Computed values

[ωB97M-V//PBE0-D3(BJ)] gas-phase reaction SnCl4 → SnCl3 + Cl: ΔH_diss(298 K) of the bond = 348.8 kJ mol⁻¹, Gibbs free energy of reaction at 298 K and 1 bar = 304 kJ mol⁻¹, Gibbs free energy of reaction at 500 K and 1 bar = 274 kJ mol⁻¹, Gibbs free energy of reaction at 700 K and 1 bar = 243 kJ mol⁻¹
[r2SCAN-D4//PBE0-D3(BJ)] the gas-phase reaction Cr(CO)5(N2) → Cr(CO)5 + N2 (remark: this method missed its lab check): ΔH_diss(298 K) of the bond = 100.2 kJ mol⁻¹
[ωB97M-V//PBE0-D3(BJ)] the gas-phase reaction ReCp(C2Me2)(CO)2 → ReCp(C2Me2)(CO) + CO, C2Me2: 2-butyne (remark: not checked against measurements): ΔH_diss(298 K) of the bond = 130.5 kJ mol⁻¹, Gibbs free energy of reaction at 298 K and 1 bar = 78 kJ mol⁻¹, Gibbs free energy of reaction at 500 K and 1 bar = 42 kJ mol⁻¹, Gibbs free energy of reaction at 700 K and 1 bar = 8 kJ mol⁻¹
[r2SCAN-D4//PBE0-D3(BJ)] the gas-phase reaction SeHCl → SeCl + H: ΔH_diss(298 K) of the bond = 291.2 kJ mol⁻¹
[PBE0-D3(BJ)] the gas-phase reaction MoCp(allyl)(CO)2 → MoCp(CO)2 + allyl (remark: not checked against measurements; a ground state's spin is unsure): ΔH_diss(298 K) of the bond = 329.3 kJ mol⁻¹, ΔrS(298 K, 1 bar) = 204 J/(mol K)
[CCSD(T)//PBE0-D3(BJ)] gas-phase reaction InI3 → InI2 + I (remark: not checked against measurements): ΔH_diss(298 K) of the bond = 247.1 kJ mol⁻¹
[CCSD(T)//PBE0-D3(BJ)] gas-phase reaction Fe(vtms)(CO)4 → Fe(CO)4 + SiMe3(vinyl), vtms: vinyltrimethylsilane (remark: a ground state's spin is unsure; a large T1 diagnostic): ΔH_diss(298 K) of the bond = 167.4 kJ mol⁻¹
[r2SCAN-D4//PBE0-D3(BJ)] the gas-phase reaction Hf(NMe2)3(OEt) → Hf(NMe2)2(OEt) + NMe2 (remark: not checked against measurements): ΔH_diss(298 K) of the bond = 361.6 kJ mol⁻¹
[ωB97M-V//PBE0-D3(BJ)] gas-phase reaction ZrMe4 → ZrMe3 + Me (remark: not checked against measurements): ΔH_diss(298 K) of the bond = 316.1 kJ mol⁻¹, Gibbs free energy of reaction at 298 K and 1 bar = 270 kJ mol⁻¹, Gibbs free energy of reaction at 500 K and 1 bar = 236 kJ mol⁻¹, Gibbs free energy of reaction at 700 K and 1 bar = 202 kJ mol⁻¹
[ωB97M(2)//PBE0-D3(BJ)] gas-phase reaction TiCl3(OH) → TiCl2(OH) + Cl: ΔH_diss(298 K) of the bond = 381.0 kJ mol⁻¹
[ωB97M(2)//PBE0-D3(BJ)] the gas-phase reaction MoO2Cl2(AsH3) → MoO2Cl2 + AsH3 (remark: this method missed its lab check): ΔH_diss(298 K) of the bond = 12.9 kJ mol⁻¹
[r2SCAN-D4//PBE0-D3(BJ)] the gas-phase reaction TiF4(SMe2) → TiF4 + Me2S (remark: not checked against measurements): ΔH_diss(298 K) of the bond = 54.6 kJ mol⁻¹
[r2SCAN-D4//PBE0-D3(BJ)] gas-phase reaction Si3H8 → SiH(SiH3)2 + H: ΔH_diss(298 K) of the bond = 343.6 kJ mol⁻¹
[r2SCAN-D4//PBE0-D3(BJ)] gas-phase reaction Nb(iBu)F4 → NbF4 + iBu (remark: not checked against measurements): ΔH_diss(298 K) of the bond = 220.5 kJ mol⁻¹
[ωB97M(2)//PBE0-D3(BJ)] gas-phase reaction Mg(acnac)2 → Mg(acnac) + acnac, acnac: 4-methylamino-3-penten-2-onato (remark: not checked against measurements): ΔH_diss(298 K) of the bond = 485.8 kJ mol⁻¹
[r2SCAN-D4//PBE0-D3(BJ)] gas-phase reaction WF5(NEtMe) → WF5 + NEtMe (remark: not checked against measurements): ΔH_diss(298 K) of the bond = 314.4 kJ mol⁻¹
[PBE0-D3(BJ)] gas-phase reaction BH2(OEt) → BH2 + OEt (remark: not checked against measurements): ΔH_diss(298 K) of the bond = 566.3 kJ mol⁻¹, ΔrS(298 K, 1 bar) = 170 J/(mol K)
[PBE0-D3(BJ)] the gas-phase reaction SeMeCl → SeMe + Cl: ΔH_diss(298 K) of the bond = 261.4 kJ mol⁻¹, ΔrS(298 K, 1 bar) = 117 J/(mol K)
[r2SCAN-D4//PBE0-D3(BJ)] gas-phase reaction InMe2F → InMe2 + F (remark: not checked against measurements): ΔH_diss(298 K) of the bond = 503.5 kJ mol⁻¹
[PBE0-D3(BJ)] gas-phase reaction InMeCl2 → InMeCl + Cl (remark: not checked against measurements): ΔH_diss(298 K) of the bond = 379.2 kJ mol⁻¹, ΔrS(298 K, 1 bar) = 141 J/(mol K)
[PBE0-D3(BJ)] the gas-phase reaction BH2(CF3) → BH(CF3) + H (remark: not checked against measurements): ΔH_diss(298 K) of the bond = 430.6 kJ mol⁻¹, ΔrS(298 K, 1 bar) = 119 J/(mol K)
[ωB97M(2)//PBE0-D3(BJ)] gas-phase reaction PCl2I → PCl2 + I: ΔH_diss(298 K) of the bond = 187.6 kJ mol⁻¹
[PBE0-D3(BJ)] the gas-phase reaction TaCl4 → TaCl3 + Cl (remark: a ground state's spin is unsure): ΔH_diss(298 K) of the bond = 430.7 kJ mol⁻¹, ΔrS(298 K, 1 bar) = 125 J/(mol K)
[CCSD(T)//PBE0-D3(BJ)] gas-phase reaction InCl3(AsH3) → InCl3 + AsH3: ΔH_diss(298 K) of the bond = 54.3 kJ mol⁻¹